Simulation summary

compound & space group & system & method & remark & result \\
\hline
cadmoselite (CdSe) & - & point defect Mg$_{i}$ & hybrid DFT (HSE06) & a further charge may be stable; a lower state may be missing; this method missed its lab check & highest stable charge 2 e; lowest stable charge 0.00 e \\
h-BN & P6$_{3}$/mmc & point defect Ta$_{i}$ & DD-RSH-CAM & a lower state may be missing; a charge may not be stable; this method missed its lab check & highest stable charge 3 e \\
Ga1 P1 & - & point defect Ti$_{i}$ & r2SCAN with HSE06 band edges & a lower state may be missing; a charge may not be stable & highest stable charge 3 e; lowest stable charge -1 e \\
monoclinic Ga$_{2}$O$_{3}$ & - & point defect As$_{O}$, at the 4i position with 3 Ga nearest neighbours at 1.87 Å on average & hybrid DFT (HSE06) & a further charge may be stable; not checked against measurements & highest stable charge 5 e; lowest stable charge -1 e \\
monoclinic ZrO2 & P21/c & interstitial As & DD-RSH-CAM & a lower state may be missing; this method missed its lab check & highest stable charge 5 e; lowest stable charge -3 e \\
2H-MoSe$_{2}$ & - & point defect Si$_{Se}$ & DD-RSH-CAM & a further charge may be stable & highest stable charge 0.00 e \\
ordered Sc$_{0.125}$Al$_{0.875}$N & Cm & point defect Fe$_{Sc}$, chemically ordered alloy & r2SCAN with HSE06 band edges & a charge may not be stable; the carriers may be the host's own; this method missed its lab check & highest stable charge 3 e \\
rutile SnO$_{2}$ & - & point defect Cl$_{i}$ & hybrid DFT (HSE06) & a lower state may be missing; a further charge may be stable; this method missed its lab check & highest stable charge 3 e; lowest stable charge -1 e \\
Ga substituting for Te in free-standing monolayer GaTe & - & - & dielectric-dependent range-separated hybrid r2SCAN & - & highest stable charge 1 e; lowest stable charge -1 e \\
ordered Hf$_{0.5}$Zr$_{0.5}$O$_{2}$ & P2$_{1}$ & point defect B$_{O}$, ordered alloy, substitution at a 2a site surrounded by 2 zirconium, 1 hafnium and 1 oxygen atoms, on average 2.21 Å away & hybrid DFT (HSE06) & a further charge may be stable & highest stable charge 3 e; lowest stable charge -3 e \\
tetragonal perovskite BaTiO$_{3}$ & - & point defect Y$_{Ti}$ & DD-RSH-CAM & the perfect host is probably unstable at 0 K; a further charge may be stable; this method missed its lab check & highest stable charge 0.00 e; lowest stable charge -1 e \\
2H-MoS$_{2}$ & P6$_{3}$/mmc & point defect Ga$_{Mo}$ & DD-RSH-CAM & this method missed its lab check & highest stable charge 0.00 e \\
cristobalite-like GeSe$_{2}$ & I-42d & point defect Ta$_{Ge}$ & r2SCAN+rVV10 with HSE06 band edges & this method missed its lab check & highest stable charge 1 e; lowest stable charge -2 e \\
monoclinic As$_{2}$Se$_{3}$ & - & point defect Hf$_{As}$, 4e Wyckoff site, 3 Se neighbours, mean distance 2.42 Å & r2SCAN+rVV10 with HSE06 band edges & a further charge may be stable; this method missed its lab check & highest stable charge 1 e \\
rhombohedral YOF & - & point defect In$_{Y}$ & r2SCAN with HSE06 band edges & a further charge may be stable & highest stable charge 0.00 e; lowest stable charge -2 e \\
In4AsP3 & P-43m & interstitial B, an ordered alloy & hybrid DFT (HSE06) & a charge may not be stable; a lower state may be missing; this method missed its lab check & highest stable charge 3 e \\
Si & - & point defect Ag$_{Si}$ & hybrid DFT (HSE06) & - & highest stable charge 1 e; lowest stable charge -1 e \\
Y$_{3}$Al$_{5}$O$_{12}$ garnet & - & point defect N$_{O}$ & r2SCAN with HSE06 band edges & a further charge may be stable; a charge may not be stable; the carriers may be the host's own; this method missed its lab check & highest stable charge 5 e \\
InAl7N8 & Cm & Ta on Al's site, an ordered alloy, on the 4b site with 4 N neighbours at a mean 1.90 Å & DD-RSH-CAM & - & highest stable charge 2 e; lowest stable charge 0.00 e \\
In1 N1 & - & point defect S$_{N}$ & DD-RSH-CAM & a further charge may be stable; this method missed its lab check & highest stable charge 1 e; lowest stable charge 0.00 e \\
Ge & - & point defect Mn$_{Ge}$ & hybrid DFT (HSE06) & a further charge may be stable; this method missed its lab check & highest stable charge 0.00 e \\
HfO2 & Pca21 & Er on Hf's site & r2SCAN with HSE06 band edges & this method missed its lab check & highest stable charge 1 e; lowest stable charge -1 e \\
ZnInGaO4 & R3m & vanadium (V, which isn't a vacancy) on Zn's site & r2SCAN with HSE06 band edges & a further charge may be stable; this method missed its lab check & highest stable charge 3 e; lowest stable charge 0.00 e \\
isolated F adatom on an unsupported 1T-PtS$_{2}$ monolayer & - & - & hybrid DFT (HSE06) & - & highest stable charge 1 e; lowest stable charge -1 e \\
alpha-TeO2 & P41212 & Na on Te's site & DD-RSH-CAM & - & highest stable charge 1 e; lowest stable charge -3 e \\
Si on Mo's site in free-standing monolayer 2H-MoTe2 & - & - & dielectric-dependent range-separated hybrid r2SCAN & a charge is only barely stable & highest stable charge 1 e; lowest stable charge -2 e \\
4H-SiC & - & point defect Ta$_{Si}$, substitutional site 2a, coordination number 4 with C ligands, mean bond length at the site 1.88 Å & r2SCAN with HSE06 band edges & a further charge may be stable & highest stable charge 1 e; lowest stable charge 0.00 e \\
cubic AlP & - & point defect C$_{Al}$ & hybrid DFT (HSE06) & a lower state may be missing; a further charge may be stable; this method missed its lab check & highest stable charge 1 e \\
cubic SrTiO$_{3}$ & Pm-3m & point defect Si$_{Ti}$ & DD-RSH-CAM & the carriers may be the host's own; a charge may not be stable; a further charge may be stable & highest stable charge 2 e \\
ferroelectric LiTaO$_{3}$ & R3c & point defect Si$_{O}$ & DD-RSH-CAM & a further charge may be stable & highest stable charge 6 e; lowest stable charge -2 e \\
ferroelectric LiNbO3 & R3c & C on O's site & hybrid DFT (HSE06) & a further charge may be stable & highest stable charge 4 e; lowest stable charge -2 e \\
Si_W defect in a free-standing 2H-WS$_{2}$ monolayer & - & - & hybrid DFT (HSE06) & a charge is only barely stable & highest stable charge 1 e; lowest stable charge -2 e \\